{"compound": "product complex for the gas-phase protonolysis reaction MoOF4 + HCl → MoOClF3 + HF", "system": "spin multiplicity 1", "method": "PBE0-D3(BJ)//ωB97X-D3(BJ)", "remark": "not checked against measurements", "relative enthalpy ΔH at 298 K (isolated reactants taken as zero) [kJ/mol]": -10.9}
{"compound": "RuSi", "space_group": "No. 221", "system": "suspended (110)-oriented film, 0.21 nm in thickness,, 1-atomic-layer slab", "method": "PBEsol on rescaled r2SCAN geometries", "remark": "this method missed its lab check on elements' work functions", "work function Φ [eV]": 5.19}
{"compound": "a-InGaZnO4 at a low density of 4.75 g/cm³", "system": "O atom (bonded to 1 In, 1 Ga and 1 Zn; 3.96 Å from the defect) at an O vacancy (charge +2; the missing O was bonded to 1 In and 3 Zn; nearest metals In at 2.0 Å, Zn at 2.0 Å, Zn at 2.3 Å, Zn at 3.1 Å and Zn at 3.2 Å)", "method": "HSE06 on r2SCAN geometries", "remark": "such values missed their lab check; a learned potential made the glass", "¹⁷O QCC (C_Q) [MHz]": 4.10}
{"compound": "substrate-free (-201) film of beta-Ga2O3 (C2/m) made up of 6 cationic layers", "system": "Miller indices referred to a 12.2 × 3.0 × 5.8 Å cell, 2×1 surface cell, 2 H2O adsorbed per 45 Å² cell on each surface", "method": "r2SCAN+rVV10", "remark": "not checked against measurements", "average bond length of 3-fold coordinated surface O [Å]": 1.89, "average q_Bader of surface O bound to 3 cations [e]": -1.31, "average metal–OH bond length of surface μ_1-OH [Å]": 1.80, "mean Bader charge qB of surface OH ligands bound to 1 metal centre [e]": -0.64, "mean d(M–OH) for surface OH bonded to 3 cations [Å]": 2.07, "average Bader charge on surface OH groups coordinated to 3 metal atoms [e]": -0.66}
{"compound": "Si on Ga's site in free-standing monolayer GaSe", "method": "HSE", "remark": "not checked against measurements", "formation energy when neutral (from diamond-structure Si and solid Ga) [eV]": 2.21}
{"compound": "wz-AlN with a cation-site Y concentration of 16.7%", "system": "fully relaxed, single Al40Y8N48 SQS", "method": "r2SCAN+rVV10", "c-axis longitudinal speed of sound under open-circuit conditions [km s⁻¹]": 9.30}
{"compound": "gas-phase ion-pair formation e⁻ + WCl5(NHMe2) → WCl5⁻ + HNMe2⁺ + e⁻", "method": "B2GP-PLYP-D3(BJ)//ωB97X-D3(BJ)", "remark": "not checked against measurements", "thermochemical threshold at 0 K [eV]": 6.35}
{"compound": "gas-phase reaction e + TeOCl → TeO + Cl⁺ + 2e", "method": "CCSD(T)//ωB97X-D3(BJ)", "remark": "not checked against measurements", "thermochemical threshold at 0 K [eV]": 15.42}
{"compound": "wurtzite AlN", "space_group": "No. 186", "system": "Ta interstitial defect", "method": "r2SCAN with HSE06 band edges", "remark": "a lower state may be missing; the guest may have taken a host atom's site; spin-orbit coupling matters here, and is left out; less sure for a partly filled d or f shell; an unsure finite-size correction; the host's gap may be too narrow", "(5+/4+) CTL above the VBM [eV]": 1.43, "(5+/4+) CTL below the CBM [eV]": 4.16, "(4+/3+) CTL above the VBM [eV]": 1.83, "(4+/3+) CTL below the CBM [eV]": 3.77}
{"compound": "clean (111) surface of silver", "system": "etch step Cl2(g) → 2 Cl (each on 3 Ag) (Cl2 breaking its Cl-Cl bond), lateral cell area of 1.15 nm²", "method": "RPBE//r2SCAN+rVV10", "remark": "not checked against measurements", "energy of reaction, separated reactants to product [eV]": -2.50}
{"compound": "bare Cu(111)", "system": "HfCl4 adsorbed on a full inhibitor layer of acetylacetone (enol) (bound by Hacac → C5H7O2* + ½ H2; 2.7 per nm²), less one molecule per cell,, 1.48 nm² cell", "method": "transition-state theory on rev-vdW-DF2//r2SCAN+rVV10", "remark": "not checked against measurements; its electronic state is in doubt; the inhibitors move aside, over an unknown barrier; with estimated vibrations", "Ea(molecular desorption, 250 °C) in the Arrhenius rate law [eV]": 1.83, "lg(k_des/s⁻¹), molecular desorption, T = 150 °C": -5.0, "lg(k_des/s⁻¹), molecular desorption, T = 250 °C": -0.8, "lg(k_des/s⁻¹), molecular desorption, T = 350 °C": 2.0}
{"compound": "AlNi", "space_group": "No. 221", "system": "H interstitial defect, at 1 bar H2, assuming no compound formation", "method": "r2SCAN+rVV10 on rescaled r2SCAN geometries", "remark": "not checked against measurements", "log10 of the hydrogen solubility (atoms per host atom) at 100 °C": -13.0, "log10 of the hydrogen solubility (atoms per host atom) at 400 °C": -8.6, "log10 of the hydrogen solubility (atoms per host atom) at 800 °C": -6.6}
{"compound": "zinc blende SiGe", "system": "defect pair of the Si vacancy and a substitutional B impurity at the Ge site, an ordered alloy, charge 0, spin 1/2, about Cs symmetry, nucleus: Ge with 3 Si at 2.39 to 2.40 Å, with the most spin", "method": "PBEsol on HSE06 geometries", "integrated spin magnetization in the atom's Voronoi volume [electrons]": 0.297}
{"compound": "Si2N2O", "space_group": "Cmc21", "system": "O on N's site, charge 0, spin 1/2, about C1 symmetry, nucleus: O with 2 Si at 1.62 Å, 3.48 Å from the atom with the most spin", "method": "HSE", "remark": "this charge is never the stable one", "Np↑ − Np↓ in the atom's PAW sphere [electrons]": 0.005}
{"compound": "S substituting for Al at the coincidence interface of IrAl(110) with Ta-terminated WC-type TaN(0001)", "system": "one solute atom per 1.14 nm², matched at 9:16 surface cells, rotated by 5.9°, TaN strained by -0.4% and -4.2%", "method": "r²SCAN", "remark": "this method missed its lab check; an idealized interface, with no sites tried inside the TaN; the host has moments that may be an artifact; the conductor would break within itself first", "Rice-Wang change in work of separation per solute atom, solute on the TaN fracture surface (negative if embrittling) [eV]": -2.81, "change in interfacial work of separation ΔW_sep per area, solute on the TaN side after fracture [J m-2]": -0.39}
{"compound": "AlMo3", "space_group": "No. 223", "method": "RPBE on rescaled r2SCAN geometries", "remark": "not checked against measurements", "area-normalised bulk conductance in the ballistic limit ([1-21] direction, 300 K) [×10¹⁵ S/m²]": 0.511}